DFT results

SrCaI4 (space group P2/m), -2% biaxial strain in the (100) plane | rev-vdW-DF2 | wavenumber of the lowest-lying optical phonon at the Brillouin zone centre (negative if imaginary): 38.05 cm⁻¹
cinnabar-type mercury selenide | DFT-LDA | formation energy per atom: -0.18 eV/atom [measured: HgSe (α, F-43m): formation enthalpy = -60 kJ/mol (298.15 K, third-law evaluation, gas flow vapour pressure)]
YSeI (space group Pmmn) | r²SCAN+rVV10 | computed lowest direct band-gap energy E_dir: 2.571 eV
V-Pd compound V2Pd (space group P4/nmm, no. 129) | DFT (PBEsol) | density of electronic states g(E) within roughly 0.2 eV on either side of the Fermi level: 0.889 states/eV per atom | VRH shear modulus G: 56.27 GPa | isotropic Young's modulus in the Voigt–Reuss–Hill (VRH) scheme: 154.4 GPa | elastic constant C11: 279.5 GPa | elastic constant C12: 158.8 GPa | elastic constant C13: 169.2 GPa